Simulation summary

We ran transition-state theory on HSE06-D3(BJ)//r2SCAN+rVV10 with a ωB97M-V cluster correction on the reaction O-NbF4* + H2O → O-NbF3(OH)* + HF (co-reactant's ligand exchange; following O-H* + NbF5 → O-NbF4* + HF; the grafted Nb is bonded to one O and one OH of the surface) on α-cristobalite SiO2(101) with a single-silanol surface concentration of 4.9 × 10¹⁴ cm⁻² (1.63 nm² cell) (remark: r2SCAN+rVV10 missed its lab check on barriers; the products lie above the transition state) and found that its base-10 log of the elementary-step rate constant, in s⁻¹, from the adsorbed initial state at 400 °C is 5.8.